Within TASK, interstitial H near the interface of non-crystalline SiO2 on β-Ga2O3(-201) (5.2 Å into the β-Ga2O3 from interface 2, bonded to 1 O at charge +1, bonded to 2 Ga at charge -1) (remark: one site in one model; shallow levels aren't counted; its depth differs with its charge) is found to have a thermodynamically stable charge state with Fermi level at the valence band edge of β-Ga2O3 of 1 e and a stable defect charge with Fermi energy at the conduction band bottom of β-Ga2O3 of -1 e.